We ran MACE-MPA-0 (machine-learned potential) on a neutral Hf-site vacancy (V_Hf) (site 1 of 2) in HfTaNbN3 (P3m1, No. 156) (48-atom supercell, referenced to the pure elements) and found that its ΔEf is 2.12 eV.
When a neutral Sn-on-Ca antisite (Sn_Ca) in Ca2CoSn8 (P4/mmm, No. 123) (33-atom supercell, referenced to the pure elements) is calculated with PBEsol, the ΔEf is 2.11 eV.
When a neutral Se-site vacancy (V_Se) in a sheet of Ta2MoS5Se (36-atom supercell, referenced to the pure elements) is calculated with PBEsol, the ΔEf is 2.12 eV.
When a neutral Ba-on-La antisite (Ba_La) (next to 12 La) in BaLa4 (I4/mmm, No. 139) (25-atom host supercell, La-rich regime) is calculated with HSE06 (remark: doubtful: it includes the strain energy of another functional's geometry), the ΔEf is 0.35 eV.
When a neutral Co-on-Nb antisite (site 2 of 2) in TiTaNb2Co12 (R3m) (48-atom cell, from the pure elements) is calculated with PBEsol (remark: doubtful: the cells may differ in a second way, such as a distortion that only some of them made, so their differences needn't come from the stated change), the ΔEf is 2.02 eV.
We ran HSE06 on the neutral B interstitial (B_i) in La2Zn4SnGe3 (P-4m2, No. 115) (30-atom supercell, referenced to the pure elements) (remark: doubtful: it includes the strain energy of another functional's geometry) and found that its ΔEf is 1.78 eV.
When the neutral O interstitial (O_i) in BaPtN (P4_2/mmc, No. 131) (24-atom supercell, referenced to the pure elements) is calculated with r2SCAN (remark: doubtful), the ΔEf is -1.64 eV.
We ran PBEsol on a neutral Sc-site vacancy (V_Sc) in MgScNb2N4 (P2/m, No. 10) (32-atom supercell, referenced to the pure elements) and found that its ΔEf is 4.57 eV.
We ran HSE06 on a neutral Ti-site vacancy (V_Ti) in Ti2WSi2 (P4/mbm, No. 127) (30-atom supercell, referenced to the pure elements) (remark: doubtful: it includes the strain energy of another functional's geometry) and found that its ΔEf is 3.94 eV.
When a neutral Te-site vacancy (v_Te) (site 4 of 4) in MoVTe4 (P-3m1, No. 164) (36-atom supercell, referenced to the pure elements) is calculated with r2SCAN+rVV10, the ΔEf is 2.07 eV.
When a neutral Ti-on-Al antisite (Ti_Al) (site 1 of 3) in Y2TiPt3Al4 (P-4m2, No. 115) (30-atom supercell, referenced to the pure elements) is calculated with PBEsol, the ΔEf is 0.58 eV.
When a neutral C-site vacancy (V_C) (next to 6 Hf) in Hf3ZrC2Sn2 (P3m1, No. 156) (32-atom supercell, referenced to the pure elements) is calculated with PBEsol, the ΔEf is 3.32 eV.
When a neutral Br-site vacancy (v_Br) (1-fold site) in VS2N3Br2 (P-1, No. 2) (32-atom supercell, referenced to the pure elements) is calculated with rVV10, the ΔEf is 1.58 eV.
When a neutral Si vacancy in V5RhSi2 (P-4m2) (32-atom cell, from the pure elements) is calculated with TM (remark: doubtful: it includes the strain energy of another functional's geometry), the ΔEf is 4.77 eV.
We ran PBEsol on a neutral Te vacancy (site 1 of 7) in Mg2Hg5Te7 (Cm) (42-atom cell, from the pure elements) and found that its ΔEf is 2.36 eV.
When a neutral Cu vacancy in CaCu4Si3 (P4/mmm) (32-atom cell, from the pure elements) is calculated with PET-OMat-S (machine-learned potential), the ΔEf is 1.23 eV.
We ran r2SCAN on the neutral H interstitial (H_i) in UCo2Si2 (Fmmm, No. 69) (30-atom supercell, referenced to the pure elements) (remark: doubtful) and found that its ΔEf is 0.08 eV.
When a neutral Hf-site vacancy (V_Hf) in HfTiMoCu (P4mm, No. 99) (32-atom supercell, referenced to the pure elements) is calculated with HSE06 (remark: doubtful: it includes the strain energy of another functional's geometry), the ΔEf is 3.46 eV.
We ran WC on a neutral Te-site vacancy (V_Te) (site 1 of 4) in Cd8STe7 (Amm2, No. 38) (32-atom supercell, referenced to the pure elements) (remark: doubtful: it includes the strain energy of another functional's geometry) and found that its ΔEf is 2.52 eV.
When a neutral Mg-site vacancy (V_Mg) in Mg6Y2Zr (P6/mmm, No. 191) (27-atom supercell, referenced to the pure elements) is calculated with HSE06 (remark: doubtful: it includes the strain energy of another functional's geometry), the ΔEf is 1.45 eV.
When a neutral Br-site vacancy (V_Br) in a sheet of RhPoBr (36-atom supercell, referenced to the pure elements) is calculated with HSE06, the ΔEf is 2.58 eV.
When a neutral Ti vacancy (site 1 of 2) in Ti4InGeC2 (P-6m2) (32-atom cell, from the pure elements) is calculated with vdW-DF-C09 (remark: doubtful: it includes the strain energy of another functional's geometry), the ΔEf is 5.04 eV.
When a neutral Ta vacancy (4-fold site) in Ta5GaSi2 (I4/mcm) (32-atom cell, from the pure elements) is calculated with r2SCAN, the ΔEf is 3.74 eV.
We ran MS0 on the neutral O self-interstitial (O_i) in Sr2AgAuO4 (C2/m, No. 12) (24-atom supercell, referenced to the pure elements) (remark: doubtful: it includes the strain energy of another functional's geometry) and found that its ΔEf is 0.62 eV.
We ran r2SCAN on a neutral Nb vacancy in Nb2WS5Se (Cm) (36-atom cell, from the pure elements) (remark: doubtful: it includes the strain energy of another functional's geometry) and found that its ΔEf is 6.47 eV.
We ran LAK on a neutral Cu-site vacancy (V_Cu) in AuCu4In (F-43m, No. 216) (24-atom supercell, referenced to the pure elements) (remark: doubtful: it includes the strain energy of another functional's geometry) and found that its ΔEf is 0.31 eV.
When a neutral S-on-W antisite (S_W) in NbWMoS6 (P3m1, No. 156) (36-atom supercell, referenced to the pure elements) is calculated with SOGGA (remark: doubtful: it includes the strain energy of another functional's geometry), the ΔEf is 5.94 eV.
We ran PBEsol+D3 on a neutral Cl-site vacancy (V_Cl) in bismoclite (bismuth(III) oxychloride) (24-atom supercell, referenced to the pure elements) (remark: doubtful: it includes the strain energy of another functional's geometry) and found that its ΔEf is 3.58 eV.
We ran HSE06 on a neutral In-on-Ga antisite (In_Ga) in In2Ga2SnO8 (C2/m, No. 12) (39-atom supercell, referenced to the pure elements) (remark: doubtful: it relaxed to a cell whose proportions differ from the given one's by over 8%) and found that its ΔEf is 0.80 eV.
When a neutral Zn-site vacancy (V_Zn) (site 2 of 2) in Hg3Zn2Se5 (Cm, No. 8) (30-atom supercell, referenced to the pure elements) is calculated with HSE06 (remark: doubtful: it includes the strain energy of another functional's geometry), the ΔEf is 3.93 eV.
We ran PET-MAD-S 1.6 (machine-learned potential) on a neutral Ga-site vacancy (V_Ga) (6-fold site) in Pd6Ga8Al (R-3, No. 148) (30-atom supercell, referenced to the pure elements) and found that its ΔEf is 1.48 eV.
We ran SCAN+rVV10 on a neutral Au-site vacancy (V_Au) in Mg2Pt5Au (Pbam, No. 55) (32-atom supercell, referenced to the pure elements) (remark: doubtful: it includes the strain energy of another functional's geometry) and found that its ΔEf is 1.79 eV.